Calculated properties

Ti diffusion in the Al bulk by RPBE (remark: the same calculation in r2SCAN missed its lab check) -> Ti_Al–V_Al pair migration barrier 1.49 eV